DFT results

| Formula | Symmetry | System | Method | Remark | Result |
|---|---|---|---|---|---|
| hydroxylated α-quartz SiO2(10-10) with 7.6 vicinal Si–OH per nm² | - | band of the antisymmetric Si-C stretch of CH3 bonded to Si (mixed with the rock of CH3 bonded to Si; one mode per cell) at the reacting site after the step O-H* + SiMe3(NMe2) → O-SiMe3* + HNMe2, 1.3 nm² per periodic cell | HSE06-D3(BJ) | not checked against measurements; the product may have lower forms; less sure, as it couples to atoms that were held | IR band intensity per simulation cell (electric field along the surface normal) 0.1 km/mol |
| perovskite BaTiO3:Sc,Nb (1 Sc_Ti + 1 Nb_Ti per 8 f.u.) | - | most stable configuration found, fully relaxed, monoclinic Cm, pseudocubic a ≤ b ≤ c | DFT (PBEsol) | the same calculation in PBEsol on the r2SCAN+rVV10 structure missed its lab check | electronic contribution to the permittivity along a 5.83; electronic dielectric constant ε_∞ along b 5.83; ε_∞ along c 5.59 |
| Zn at the Mo(110)/TiN(111) coincidence interface with Ti-terminated TiN | - | A = 0.98 nm² per solute, coincidence lattice of 14:13 surface meshes, azimuthal rotation 0.8°, TiN strained by 0.2% and -2.7% | DFT (PBEsol) | the same calculation in r2SCAN missed its lab check; an idealized interface, with no sites tried inside the TiN | free-surface minus interface segregation energy per solute atom (Rice-Wang, negative = embrittling), with the solute on the Mo fracture surface -0.68 eV |
| a-InZnO (In:Zn = 5:1) | - | O atom (neighbours Zn at 2.11 Å (which has 5 O), Zn at 2.16 Å (4 O), In at 2.17 Å (5 O), In at 2.18 Å (3 O); 2.62 Å from the defect) at an O vacancy (charge 0; the missing O was bonded to 2 In and 1 Zn; nearest metals In at 1.2 Å, In at 2.1 Å, Zn at 2.2 Å, Zn at 3.1 Å and In at 3.4 Å) | LAK ΔSCF on r2SCAN geometries | not checked against measurements; a learned potential made the glass | O 1s core-level shift (CLS) from the mean O binding energy in the pristine film -0.28 eV |
| wurtzite ZnO | P63mc | Ru on Zn's site, net spin 0 μB at charge +2 and 1 μB at charge +1, in a metastable form at charge +1 | DFT (r2SCAN) | a lower electronic state was found; such barriers missed their lab check, and real ones can be far lower | hole capture barrier E_b (classical, CCD, initial charge state q = +1) 0.00 eV |
| a-InGaO (In:Ga = 1:1) | - | H atom (of a hydroxyl; nearest O at 1.007 and 1.60 Å; its O has Ga at 1.92 Å (which has 4 O), In at 2.14 Å (5 O)) at interstitial H (charge -1; as a hydroxyl; nearest metals Ga at 2.3 Å, Ga at 2.5 Å, In at 2.5 Å, In at 3.2 Å and In at 3.2 Å) | HSE06 on r2SCAN geometries | such values missed their lab check, which had only other elements; a learned potential made the glass; metals trap two of the electrons, and in HSE06 such forms are almost never as stable as charge +1; includes a lasting rearrangement of the glass | ²H quadrupole coupling C_Q (eQV_zz/h) 0.171 MHz; asymmetry η_Q of the quadrupole coupling tensor 0.18 |
| amorphous In-Zn oxide (In:Zn = 2:1) | - | O atom (neighbours In at 2.02 Å (which has 4 O), In at 2.08 Å (5 O), In at 2.32 Å (6 O), In at 2.44 Å (6 O); 2.48 Å from the defect) at an O vacancy (charge +2; the missing O was bonded to 3 In; nearest metals In at 2.3 Å, In at 2.3 Å, In at 2.4 Å, Zn at 3.1 Å and In at 3.6 Å) | LAK ΔSCF on r2SCAN geometries | not checked against measurements; a learned potential made the glass; without the cell's charged background, about 0.2 eV higher per unit of positive charge | O 1s core-level shift (CLS) from the mean O binding energy in the pristine film 0.78 eV |
| zinc-blende cadmium(II) telluride | F-43m | H(i) defect, overall spin moment 1 μB when the defect charge is 0, 0 μB when it is -1 | HISS | one charge is never the lowest (negative U); one vibration describes it poorly; such values missed their lab check | Huang–Rhys factor S for relaxation in charge state 0 from the geometry of charge state -1 68; accepting-mode phonon energy ħΩ for charge state 0, along the 0/-1 configuration coordinate 13 meV; accepting-mode phonon energy ħΩ for charge state -1, along the 0/-1 configuration coordinate 15 meV; photoluminescence linewidth at 0 K for recombination of a valence-band hole with the defect in charge state -1 0.10 eV |
| the reaction SiH3N(C(CH3)(NCH(CH3)2))(CH(CH3)2)* → SiH2N(C(CH3)(NCH(CH3)2))(CH(CH3)2)* + H* on Co/Si-terminated CoSi2(110) | - | - | r2SCAN+rVV10//rev-vdW-DF2 | the same calculation in rev-vdW-DF2 missed its lab check; it probably has a faster way to split | apparent activation energy relative to the gas-phase reactant -0.32 eV |
| Ta atom at the coherent Rh/Ru interface with Rh(111) ∥ Ru(0001) | - | one solute per 0.75 nm² of interface, lattice-matched at 1:1 surface cells with a 0° twist, mismatch strain of -0.6% and -0.6% taken up by Ru | RPBE | the same calculation in r2SCAN missed its lab check; an idealized interface, with no sites tried inside the Ru; the conductor would break within itself first | free-surface minus interface segregation energy per solute atom (Rice-Wang, negative = embrittling), with the solute on the Rh fracture surface -0.51 eV |
| SiH3 adsorbed on Si-terminated IrSi(011) (axes b < a < c) precovered with 7.6 Si per nm² | - | slab cell with a surface area of 1.57 nm² | rev-vdW-DF2 | this method missed its lab check on clean surfaces | formation energy relative to SiH4(g) and H2(g) -0.69 eV |
| silicon carbodiimide nitride | Aea2 | Cd(C) defect | hybrid DFT (HSE06) | - | d_NN(Cd–N) at q = +4 2.20 Å; magnitude of the Cd displacement from its lattice site for defect charge +4 2.74 Å; d_NN(Cd–N) at q = +3 2.30 Å; magnitude of the Cd displacement from its lattice site for defect charge +3 2.47 Å; d_NN(Cd–N) at q = +2 2.27 Å; magnitude of the Cd displacement from its lattice site for defect charge +2 1.83 Å |
| reaction of [In(C4H4O6)(H2O)4]⁺ with H2O in water to give [In(C4H4O6)(OH)(H2O)4] and H⁺ | - | ligand, in any protonation state: L-tartrate | ωB97M-V/SMD//B3LYP-D4 with no outer waters and a literature proton hydration energy | this method missed its lab check; the method's mean absolute error on like measurements is 4.1 log units | −log K_a at 25 °C 0.3; standard free energy of reaction (ΔG°_r, 25 °C) 2.0 kJ mol⁻¹ |
| Ge(111) with a single hydrogen atom chemisorbed on each first-layer germanium atom | - | etch step (*Ge)SiH3 + H2O(g) → *GeH + SiH3(OH)(g) (H2O breaking the last Si-Ge back bond), A_cell = 1.25 nm² | HSE06-D3(BJ)//r2SCAN+rVV10 | not checked against measurements | pre-reaction adsorption energy (negative = favorable) -0.11 eV; relative energy of the separated products (separated reactants = 0) -0.15 eV; energy change on forming the adsorbed products from the separated reactants -0.43 eV; E_des of the gaseous product 0.28 eV |
| extra Co atom in OSG (SiCOH) in which one quarter of the bridges are CH2 | - | net charge -1, mean of per-cell minimum-energy sites | DFT (r2SCAN) | the glass is a bond-switching model | Bader charge on the Co atom 0.43 e; net spin moment 2 μB |
| oxygen vacancy with an added nitrogen atom near the interface of monoclinic HfO2(001) deposited on amorphous SiO2 | - | at a depth of 0.6 Å in amorphous SiO2 from interface 1 | hybrid DFT (HSE06) | one site in one model; the defect moves or rebonds away from this site; includes a wider rearrangement of the stack; this method missed its lab check | trap energy above the monoclinic HfO2 valence band, +1/-1 transition 2.80 eV |
| hafnium diboride | P6/mmm | vacancy-assisted K migration, Hf-site substitutional–vacancy pair, vacancy also on the Hf site | optB86b-vdW on r2SCAN geometries | not checked against measurements; may not be converged with the cell's size | solute–vacancy binding energy (positive = attractive) -0.51 eV |
| aqueous cleavage of the Sn-O bond of Sn(CH3)2(OH)-OSn(OH)2CH3 (a cluster model of a tin-oxo resist) by H2O2 (keeping its O-O bond) | - | 3 additional explicit water molecules, 1 M etchant, pathway in which the metal first binds the incoming group | r2SCAN-D4/SMD//B3LYP-D4 | this method missed its lab check; rough, as its top isn't a saddle; the metal has fewer neighbors than in many solids, so may react far more easily than its film; the metal may hold too few waters; ωB97M-V's barriers on metals are below measured ones; forms with a further bridge, which can be much lower, were left out | ΔG‡ at 25 °C (maximum rise in G from the reactants or any prior minimum) 22.4 kJ mol⁻¹; base-10 logarithm of the per-bond Eyring rate in s⁻¹ at 25 °C and an etchant concentration of 1 mol L⁻¹ 8.9 |
| clean W(110) surface | - | C atom (bonded to 2 H, C and Al, and to W of the surface; C-C 1.53 Å, C-Al 1.99 Å, C-surface W 2.77 Å; one of 2 alike) of intact adsorbed AlEt3, areal coverage of 0.88 per square nanometer | r2SCAN on r2SCAN+rVV10 geometries | at best metastable, as a reacted form is lower | Bader charge on C in the ground state -0.68 e; QTAIM charge of C in the presence of the core hole, including the hole's charge -1.33 e; Bader electrons gained by the adsorbate upon core-hole creation (overestimates the charge transfer) 0.59; spread of initial-state C 1s binding-energy shifts over like sites (maximum minus minimum) 0.12 eV |
| a-InGaO (In:Ga = 2:1) | - | In atom (bonded to 5 O and 1 H; to 6 O without the defect; 2.21 Å from the defect) at an O vacancy holding one H (charge +1; as H on metal; the missing O was bonded to 2 In and 2 Ga; nearest metals Ga at 1.8 Å, In at 2.2 Å, Ga at 2.3 Å, In at 2.4 Å and Ga at 3.4 Å) | DFT (r2SCAN) | not checked against measurements; a learned potential made the glass; the structure isn't a minimum in HSE06; without the cell's charged background, about 0.2 eV higher per unit of positive charge; with the core hole its sign may differ | initial-state indium 1s core-electron binding energy minus its mean value in the film without defects 0.81 eV; change in the atom's initial-state In 1s binding energy on introducing the defect 0.36 eV |
| IGZO | R3m | Ag(In) defect, 1 × 10²⁰ neutral defects per cm³, each with 2 unpaired electrons, ordered configuration, averaged over crystal directions | HSE06 (partly with r2SCAN force constants) + T-matrix and Boltzmann transport | the same calculation in r2SCAN missed its lab check; leaves out scattering by the defect's spin or reorientation; the change in the bonds probably reaches beyond the atoms calculated; the real, disordered material conducts heat much less well | lattice thermal conductivity κ_L at 300 K for a boundary mean free path of 20 nm 5.67 W/(m K); lattice thermal conductivity κ_L at 300 K for a boundary mean free path of 100 nm 10.1 W/(m K); lattice thermal conductivity κ_L at 300 K for a boundary mean free path of 1000 nm 16.8 W/(m K) |
| vacuum-separated ZrO2 (111) slab containing 6 cation planes and constructed from the non-centrosymmetric orthorhombic structure (space group Pca2_1) | - | polar axis c, 1 × (OH⁻ on +P face, H⁺ on −P face) per 46 Å² cell, 2 La on Zr sites and 1 O vacancy per cell, dopants in the outermost cation plane on the positive side | LDA on r2SCAN+rVV10 geometries | not checked against measurements | solution energy (hexagonal La2O3 consumed, monoclinic ZrO2 formed) -1.168 eV per La |
| amorphous Si2N2O slab with 1.7 NH2/nm², 3.4 OH/nm² and 3.4 NH/nm² on its surface | - | Al atom (bonded to 2 C and Cl, and to O of the surface) of intact adsorbed AlMe2Cl, areal coverage of 0.85 per square nanometer | HSE06 ΔSCF on r2SCAN+rVV10 geometries | not checked against measurements; one small patch, and a learned potential made the glass; the surface is metastable, as it has a lower form | Al 2p3/2 XPS chemical shift vs. gas-phase Al(CH3)2Cl (its Al bonded to 2 C and Cl) -2.04 eV |
| reaction Ru(C2H5)Cp(CO)2* + O* → Ru(C2H5)Cp(CO)* + CO2* on Ru(0001) precovered with 5.0 O per nm² | - | slab cell with a surface area of 1.59 nm² | harmonic transition-state theory on optB88-vdW//rev-vdW-DF2 | the same calculation in rev-vdW-DF2 missed its lab check on clean surfaces' barriers; the barrier may be too low, as DFT didn't follow the whole path; DFT didn't follow the whole path; may be too fast, as any rise to the separated fragments isn't counted | log10 of the forward rate coefficient in s⁻¹ per surface site at 200 °C, for unit coverages of the reactants -3.8; log10 of the forward rate coefficient in s⁻¹ per surface site at 300 °C, for unit coverages of the reactants -1.0; log10 of the forward rate coefficient in s⁻¹ per surface site at 400 °C, for unit coverages of the reactants 1.0 |